formula	case	theory	remark	result
amorphous InGaZnO4 of low density (4.75 g/cm³)	In atom (neighbours O at 2.06, 2.07, 2.12, 2.20 and 2.21 Å; nearest metal Ga at 2.92 Å; 2.49 Å from the defect) at an O vacancy holding two H (charge +1; as two H on metals; the missing O was bonded to 2 In and 1 Ga; nearest metals Ga at 1.7 Å, In at 2.0 Å, In at 2.4 Å, Ga at 3.3 Å and Zn at 3.9 Å)	r2SCAN	a learned potential made the glass; the structure isn't a minimum in HSE06; this method's Ga and In couplings were 30 to 70% too small in two measured radicals; the isotropic part lacks core polarization; this form is never the stable one in HSE06	¹¹⁵In Fermi contact hyperfine coupling -132 MHz; weakest principal hyperfine coupling to the indium-115 nucleus -125 MHz; principal value of A(¹¹⁵In) with the second-largest magnitude -134 MHz; largest-magnitude principal value of the ¹¹⁵In hyperfine tensor -136 MHz
gas-phase ion-pair formation e⁻ + TiCl3(OiPr) → TiCl3⁻ + OiPr⁺ (rearranged) + e⁻	-	PBE0-D3(BJ)//ωB97X-D3(BJ)	not checked against measurements	thermochemical threshold E_th(0 K) 7.64 eV